{"compound": "the aqueous equilibrium [Ag(H2O)4]⁺ + NH2OH ⇌ [Ag(NH2OH)(H2O)2]⁺ + 2 H2O", "system": "ligand, in any protonation state: hydroxylamine", "method": "PBE0-D3(BJ)/SMD//B3LYP-D4 with 12 explicit outer waters", "remark": "the same calculation in ωB97M-V/SMD missed its lab check; the method's mean absolute error on like measurements is 2.2 log units", "log stability constant (log₁₀ K) at 25 °C": 2.5}
{"compound": "gas-phase dissociation ReO3(OMe)⁻ → ReO3 + OCH3⁻", "method": "ωB97M-V//ωB97X-D3(BJ)", "remark": "not checked against measurements", "dissociation energy at 0 K [eV]": 4.16}
{"compound": "amorphous InGaZnO4 (cooled at 270 K/ps)", "system": "nearest metal to an H on metal at interstitial H (charge -1)", "method": "DFT-r2SCAN", "remark": "such values missed their lab check; a learned potential made the glass; some sites include a lasting rearrangement of the glass; most sites probably have a lower form", "gallium-71 quadrupolar coupling magnitude C_Q averaged across 12 sites where the atom is gallium [MHz]": 18.5, "lowest gallium-71 quadrupolar coupling magnitude C_Q across 12 sites where the atom is gallium [MHz]": 6.3, "highest gallium-71 quadrupolar coupling magnitude C_Q across 12 sites where the atom is gallium [MHz]": 35.7, "1σ scatter in the magnitude of C_Q(⁷¹Ga) over 12 sites occupied by Ga [MHz]": 10.3, "size of the quadrupole coupling C_Q of ⁷¹Ga (mean over the 5 sites where it's bonded to 3 O and 1 H) [MHz]": 25.9, "size of the quadrupole coupling C_Q of ⁷¹Ga (mean over the 7 sites where it's bonded to 4 O and 1 H) [MHz]": 13.3}
{"compound": "gaseous Mg(OEt)2", "system": "name: diethoxomagnesium", "method": "ωB97M-V without VV10//ωB97X-D3(BJ)", "remark": "not checked against measurements", "mean static electronic polarizability ⟨α⟩ [Å^3]": 12.1}
{"compound": "fourth transition state in the aqueous cleavage of the Si-N bond of Si(NH2)3-NHSiH3 (a cluster model of silicon nitride) by HF2⁻ with NH4⁺", "system": "3 further explicit waters, etchant at 1 mol/L, its parts already together, associative path; at this point: Si-N breaks", "method": "ωB97M-V/SMD//B3LYP-D4", "Wiberg bond order between the central Si and the leaving N": 0.10, "net atomic charge of the silicon centre from intrinsic atomic orbitals [e]": 1.84, "IAO-derived partial atomic charge on the N being displaced [e]": -1.02}
{"compound": "N interstitial in an electrode/dielectric/electrode stack of (001)-oriented monoclinic HfO2 between Ti3AlC(001)", "system": "electrode outer plane, interface 1, 7.5×10¹³/cm²", "method": "DFT-HSE06", "remark": "one site in one model; run without spin; only its sign was checked against measurements", "electron barrier shift (positive for an increase in effective work function) [eV]": -0.04}
{"compound": "ruthenium", "space_group": "P63/mmc", "system": "(01-19) surface, off-cut from (0001), not reconstructed", "method": "DFT-PBEsol", "remark": "not checked against measurements", "workfunction [eV]": 4.88, "experimental value": "Ru (hcp, P63/mmc): work function = 4.52 eV (photoelectric)"}
{"compound": "a-In–Ga–Zn–O with cation ratio In:Ga:Zn = 3:2:1", "system": "Zn atom (bonded to 4 O; 3.87 Å from the defect) at an O vacancy holding one H (charge -1; as H on metal; the missing O was bonded to 2 In and 1 Zn; nearest metals In at 2.0 Å, Zn at 2.3 Å, In at 2.5 Å, Ga at 2.8 Å and Ga at 3.4 Å)", "method": "HSE06 on r²SCAN geometries", "remark": "such values missed their lab check; a learned potential made the glass; it may ionize in a larger cell; metals trap two of the electrons, and in HSE06 such forms are almost never as stable as charge +1", "QCC C_Q for Zn-67 [MHz]": 24.7}